Simulation summary

We ran DFT (r2SCAN) on a hafnium atom occupying a zirconium lattice site (Hf_Zr) in AlNiZr [P-62m] (sublattice concentration 1/9) and found that its lattice constant a is 6.872 Å, its lattice constant c is 3.473 Å, its mean distance from the doped site to its 11 nearest neighbours is 2.849 Å and its change in volume per atom is -0.299 %.
We ran DFT-LDA on a neutral tellurium vacancy (V_Te) (next to 2 Pb and 4 Sn) in Sn3Pb4Te7 [P-1] (periodic cell with 28 atoms) and found that its theoretical gap between filled and empty levels is 0.000 eV.